Computed values

zinc-blende InAs in F-43m, Sn on As's site, charge -1, no free-carrier scattering, 1e20 defects/cm³ / PBEsol (partly with r2SCAN force constants) + T-matrix and Boltzmann transport (remark: the same calculation in r2SCAN missed its lab check on dopants that give free carriers; the defect's scattering is probably a little low; the host's gap nearly or wholly closes in this functional) / lattice thermal conductivity at 300 K with defect scattering from force-constant changes only: 15.7 W/m-K
gaseous Sc(OH), name: hydroxoscandium / ωB97M-V//ωB97X-D3(BJ) / Sc 3d character of the added electron's orbital in the geometry-optimised anion: 77 % / contribution from outside the free atoms' occupied shells to the extra electron's orbital in the optimised anion: 23 % / rms radius of the anion orbital holding the extra electron after geometry relaxation: 1.2 angstrom
Rh(cyclo[C(CHCH3)CHCHCHCH])(CO)2 adsorbed on Rh(111) / RPBE//rev-vdW-DF2 (remark: the same calculation in rev-vdW-DF2 missed its lab check; a ligand is bound by another atom than usual; some starts fell apart, so it may be short-lived) / energy of formation from Rh(s), CH₄(g), H₂O(g) and H₂(g): 11.17 eV
non-crystalline Si₃N₄ with 4.3 surface NH₂ and 4.3 surface NH per square nanometer, reaction RuCpEt(CO)2 → Ru(C5H5)Et(CO)* + CO (RuCpEt(CO)2 = dicarbonyl(cyclopentadienyl)(ethyl)ruthenium) at a full inhibitor layer of acetic acid (bound by AcOH + NH2* → C2H3O2* + NH3; 4.3 per nm²), less one molecule per cell,, 1.16 nm² periodic slab, gas held at 10 Pa / transition-state theory on r2SCAN+rVV10 (remark: not checked against measurements; an unconfirmed saddle; its edge-sharing tetrahedra may be unusually reactive; one patch of a glass that a learned potential made; the separated products may be too high; the slab has a lower form; with estimated vibrations) / log10 of net reaction events per site per second at 150 °C, disregarding competing reactions: -19.6 / log10 of net reaction events per site per second at 250 °C, disregarding competing reactions: -16.0 / log10 of net reaction events per site per second at 350 °C, disregarding competing reactions: -13.5
Si–O bond cleavage in Si(OSiH₃)F₂-OSiH₃ (a cluster model of SiO₂) by HCl in aqueous solution, 3 extra explicit H2O, preassociated etchant at 1 mol/L, alternative to the lowest path found, direct route, no adduct / PBE0-D3(BJ)/SMD//B3LYP-D4 (remark: this method missed its lab check) / effective activation Gibbs energy at 25 °C (maximum rise above the lowest preceding minimum, reactants included): 100.7 kJ mol⁻¹
Cr(111)/w-Al₀.₇₅Sc₀.₂₅N(0001)/Cr(111) capacitor in short circuit, 8 cation planes thick, ordered alloy with zigzag chains of the rarer cation, bcc Cr strained to fit the film, abrupt single-domain model, at the interface that the polarization points toward / r2SCAN+rVV10 (remark: not checked against measurements; the electrode is strained by up to 7.1%; an electrode reconstructed) / distance between the film's outermost cation plane and the first electrode plane: 1.86 angstrom / buckling of the interfacial electrode plane: 0.80 angstrom / electrode Bader charge (half nearest the interface): -3.51 e/nm² / average Bader charge of the film's outermost N atoms: -2.26 e / maximum vertical offset Δz of the film's N from its outermost cations (positive toward the electrode): -0.27 angstrom
CF₂C(O)O* → CFC(O)O* + F* on Ir(111) / optB88-vdW//rev-vdW-DF2 (remark: the same calculation in rev-vdW-DF2 missed its lab check) / forward activation barrier from the adsorbed reactant: 0.40 eV
bulk InF3 in R-3c, etch reaction InF3(s) + 3 HCl(g) → InCl3(g) + 3 HF(g) / r2SCAN+rVV10 / ΔE_overall per atom removed: 1.82 eV
HfZrO4 in P21, Ce on Zr's site, an ordered alloy, with the pure elements as reservoirs / rev-vdW-DF2 with HSE06 band edges (remark: not checked against measurements) / defect formation energy E^f for a mid-gap Fermi level: 0.75 eV / most stable charge state with the Fermi level at midgap: 0.00 e
the reaction AlH(CH3)2Br* → Al(CH3)2Br* + H* on Al-terminated γ-TiAl(110) / r2SCAN+rVV10//rev-vdW-DF2 (remark: this method puts whole depositions too far uphill; a bond is so stretched that an adsorbate may be little more than its pieces; the slab's lower magnetic state isn't used) / reaction energy relative to isolated adsorbed species, without coadsorbate interactions: -0.45 eV
TaN(100) (cubic, clean, distorted), surface Ta atom (bonded to 5 N, and to F of the adsorbate; 0.7 Å below the adsorbate-free surface's top heavy atom; one of 4 alike) beside reacted octafluorocyclobutane (split into C4F6 (on Ta) and 2 × F (on Ta)), coverage 0.65 × 10¹⁴ cm⁻² / r2SCAN+rVV10 (remark: the thin slab distorts; the surface is metastable, as it has a lower form; other products may be lower) / smallest bond length d(Ta–N): 2.12 angstrom / largest bonded Ta–N distance: 2.30 angstrom / d(Ta–F_ads): 2.43 angstrom
aqueous-phase conversion of [Ba(OH)(H₂O)₇]⁺ to [Ba(OH)₂(H₂O)₅] with release of H₂O and H⁺ / ωB97M-V/C-PCM//B3LYP-D4 with no outer waters and a literature proton hydration energy (remark: the same calculation in ωB97M-V/SMD missed its lab check) / pKa (25 °C): 16.2
aqueous-phase [Sr(OH)₂(H₂O)₆], SAPR-8, S = 0 / ωB97M-V/SMD//B3LYP-D4 with 12 explicit outer waters / mean sum of IAO partial charges on the outer water molecules: -0.15 e
wurtzite GaN with Sc on 25% of the cation sites, (0001) film at -3% biaxial strain, one quasi-random Ga36Sc12N48 cell, uniform polarization reversal through the layered hexagonal structure / PBEsol (remark: the same calculation in r2SCAN+rVV10 missed its lab check; real films switch at far lower fields) / intrinsic coercive field from the maximum slope of the switching path, forward: 43.3 MV/cm / backward intrinsic coercive field (maximum-slope estimate from the switching path): 45.0 MV/cm
4H-SiC, B-O pair (B_{Si}–O_{C}), 4H polytype, charge 0, spin 1/2, on the hexagonal site of C and the quasi-cubic site of Si, about Cs symmetry, nucleus: Si with 1 O at 1.85 Å and 3 C at 1.85 to 1.86 Å, 3.6 Å from the atom with the most spin, mean of 2 alike / HSE06 (remark: rough, as it's sensitive to the k-mesh; the isotropic part lacks core polarization) / weakest principal silicon-29 hyperfine coupling: -13.6 MHz / ²⁹Si A-tensor principal component of second-largest magnitude: -14.3 MHz / ²⁹Si principal hyperfine coupling constant of largest magnitude: -25.3 MHz
self-supporting (110)-cut sheet of orthorhombic HfO₂ (polar space group Pmn2_1, No. 31) made up of 5 layers of cations, Miller indices based on a 3.4 × 5.1 × 3.8 Å unit cell, relaxed in-plane lattice constants, areas taken before relaxation, unpassivated / one-shot HSE06 on r2SCAN+rVV10 orbitals and geometries (remark: not checked against measurements; the film left that phase as it relaxed, and what it became depends on the search; the k-mesh can miss a band edge) / ionisation energy I (mean of top and bottom faces): 8.24 eV / E_vac − E_CBM averaged over both faces: 2.15 eV / theoretical bandgap energy (counting any surface states): 6.09 eV
amorphous oxide with a metal composition of In:Ga:Zn = 5:1:6, O atom (bonded to 3 In and 1 Zn; 3.71 Å from the defect) at an O vacancy (charge +2; the missing O was bonded to 3 In; nearest metals In at 2.3 Å, In at 2.5 Å, In at 3.0 Å, In at 3.2 Å and In at 3.3 Å) / HSE06 on r2SCAN geometries (remark: such values missed their lab check; a learned potential made the glass; includes a lasting rearrangement of the glass) / ¹⁷O QCC (C_Q): -1.50 MHz
additional cesium atom in the amorphous InGaZnO₄ matrix, q = +1, cell-to-cell mean / r²SCAN (remark: a learned potential made the glass) / Bader atomic charge of Cs at the TS of the hop: 0.80 e / total magnetization at the diffusion saddle point: 0 Bohr magnetons / d_NN(Cs) at the migration transition state: 2.62 angstrom / strain energy of the glass at the transition state of migration: 4.47 eV
Ta in Im-3m, H atoms randomly occupying interstitial sites, c = 12.0/100 per lattice site, no phonons, direction-averaged / r2SCAN + Kubo-Greenwood on PBEsol geometries (remark: not checked against measurements) / electrical resistivity in the T → 0 limit: 7.7 μΩ-cm / residual electrical resistivity normalized by defect concentration: 0.64 μΩ cm per % of sites
gas-phase reaction SiH(OH)⁻ → Si(OH) + H⁻ / ωB97M-V//ωB97X-D3(BJ) (remark: not checked against measurements) / dissociation energy (T = 0 K): 2.63 eV
the gas-phase reaction Bi(OMe)3 → Bi(OMe)2 + OMe / ωB97M(2)//PBE0-D3(BJ) (remark: not checked against measurements) / bond dissociation enthalpy at 298 K: 277.1 kJ mol⁻¹
the gas-phase reaction SiF4(OH2) → SiF4 + H2O / ωB97M-V//PBE0-D3(BJ) (remark: not checked against measurements; a ligand is only loosely held) / bond dissociation enthalpy at 298 K: 13.0 kJ mol⁻¹ / Gibbs free energy of reaction at 298 K and 1 bar: -14 kJ mol⁻¹ / Gibbs free energy of reaction at 500 K and 1 bar: -35 kJ mol⁻¹ / Gibbs free energy of reaction at 700 K and 1 bar: -54 kJ mol⁻¹
Sr₂LiGe₃ in Pnnm, crystal structure from r2SCAN, cell edges c, a, b in order of increasing length / PBEsol / Sharvin conductance per unit area through the (001) plane: 0.271 ×10¹⁵ S/m² / Sharvin conductance per unit area through the (100) plane: 0.110 ×10¹⁵ S/m² / Sharvin conductance per unit area through the (010) plane: 0.0327 ×10¹⁵ S/m² / Sharvin conductance per unit area through the (110) plane: 0.0827 ×10¹⁵ S/m² / Sharvin conductance per unit area through the (101) plane: 0.255 ×10¹⁵ S/m² / Sharvin conductance per unit area through the (011) plane: 0.253 ×10¹⁵ S/m²
amorphous In-Zn-O with In:Zn = 2:1, Zn atom (neighbours O at 2.04, 2.04, 2.06, 2.25 and 2.30 Å; nearest metal In at 3.01 Å; 2.76 Å from the defect) at interstitial H (charge +1; as a hydroxyl; nearest metals Zn at 2.4 Å, In at 2.7 Å, In at 2.7 Å, Zn at 2.8 Å and In at 2.9 Å) / LAK ΔSCF on r2SCAN geometries (remark: not checked against measurements; a learned potential made the glass; includes a lasting rearrangement of the glass; without the cell's charged background, about 0.2 eV higher per unit of positive charge) / Zn 2p core-level binding energy shift relative to the Zn average in the defect-free film: 0.40 eV
rutile SnO₂, C replacing O, in the q = +4 charge state / r²SCAN (remark: such values missed their lab check; metastable, as the same atoms form a lower defect; a lower, rearranged state exists) / initial-state O 1s core-level binding energy shift relative to the pristine crystal for an atom 1.6 Å from the defect center: 3.30 eV / initial-state O 1s core-level binding energy shift relative to the pristine crystal for an atom 2.0 Å from the defect center: 2.99 eV / initial-state O 1s core-level binding energy shift relative to the pristine crystal for an atom 2.1 Å from the defect center: 3.31 eV / initial-state chemical shift of the oxygen 1s binding energy, referenced to the perfect host, for the atom with the 3rd highest value among 3 distinct kinds located 2.8 Å from the centre of the defect: 1.22 eV / initial-state O 1s core-level binding energy shift relative to the pristine crystal for an atom 2.8 Å from the defect center (2nd highest value among 3 inequivalent site types at that distance): 1.54 eV / initial-state O 1s ΔBE referenced to the defect-free host (1 atom, distance to defect center 2.8 Å, algebraic maximum over 3 nonequivalent sites at that distance): 1.67 eV
anatase polymorph of TiO₂ with 1 Y and 1 Sb incorporated substitutionally at Ti sites for every 8 formula units, lowest in energy of the arrangements tried, cell shape and volume relaxed, space group P1, parent anatase cell axes with a ≤ b / PBEsol (remark: not checked against measurements; functionals disagree on whether it's polar; the cell is polar, so this may be a frozen ferroelectric's response; includes local shifts around the defects) / ionic polarisation using formal charges: 6.5 μC cm⁻²
bare C54-TiSi2(001), MoCl5 adsorbed on a full inhibitor layer of butylphosphonic acid (bound by BuPO3H2 → PC4H10O3* + H*; 3.8 per nm²), 1.57 nm² cell / transition-state theory on r2SCAN+rVV10 (remark: not checked against measurements; each molecule is taken to wait as the bound ion; the adsorbed precursor is ionized, so this holds only at about one per cell; the slab has a lower form; with estimated vibrations) / activation energy for molecular desorption from the Arrhenius equation at 400 °C: 2.00 eV / lg(A/s⁻¹) for desorption of the undissociated molecule, T = 400 °C: 16.8 / log10(k_des/s⁻¹) for molecular desorption at 250 °C: -2.5 / log10(k_des/s⁻¹) for molecular desorption at 400 °C: 1.8 / log10(k_des/s⁻¹) for molecular desorption at 550 °C: 4.6
Rh₃Y₂Ge in R-3m, Fuchs–Sondheimer p = 0, no grain-boundary scattering, averaged over orientations / r2SCAN with spin–orbit coupling + a Boltzmann size-effect model (remark: not checked against measurements; its bulk resistivity comes from a calculation that missed its lab check) / ρ_film (5 nm, 295 K): 50.4 μΩ-cm / ρ_film (10 nm, 295 K): 41.4 μΩ-cm / ρ_film (20 nm, 295 K): 36.9 μΩ-cm / ρ_film (50 nm, 295 K): 34.3 μΩ-cm
polar o-phase (Pca21) ZrO₂ (001) film with 3 layers of metal ions and vacuum on both sides, polar axis [001], positive face: F⁻ added, negative face: O → F, 1 each per 27 Å² / one-shot HSE06 on r2SCAN+rVV10 orbitals and geometries (remark: not checked against measurements; the k-mesh can miss a band edge) / ionisation potential at the positive polar surface: 6.75 eV / IP on the negative side of the polarization: 8.12 eV / electron affinity χ of the positively poled surface: 2.12 eV / electron affinity χ of the negatively poled surface: 3.50 eV / theoretical bandgap energy (counting any surface states): 4.63 eV
gas-phase dissociation GeH2(OMe) → GeH2 + OCH3 / PBE0-D3(BJ)//ωB97X-D3(BJ) (remark: not checked against measurements) / bond dissociation energy (BDE) at 0 K: 2.57 eV
MoSi₂(10-11) surface reaction CH₂NH₂* → CHNH₂* + H* (hexagonal crystal structure, Si-terminated slab) / optB88-vdW//rev-vdW-DF2 (remark: not checked against measurements; the surface itself rearranges) / reaction energy relative to isolated adsorbed species, without coadsorbate interactions: 0.17 eV
hydroxylated hexagonal La₂O₃(0001) (10.0 OH/nm²), surface O atom (bonded to H and 2 La, and to Hf of the adsorbate; donating an H bond to O; 0.1 Å above the adsorbate-free surface's top heavy atom; one of 2 alike) beside the adsorbed product of the step O-H* + HfCl4 → O-HfCl3* + HCl, coverage 0.83 × 10¹⁴ cm⁻² / r2SCAN ΔSCF on r2SCAN+rVV10 geometries (remark: its lab check passed, but had no case like this; one of several forms of this termination; the surface is metastable, as it has a lower form; the product may have lower forms; a little less sure, as it converged slowly) / E_B(O 1s) (adsorbate-free surface E_vac = 0, calibrated to one experimental line): 534.76 eV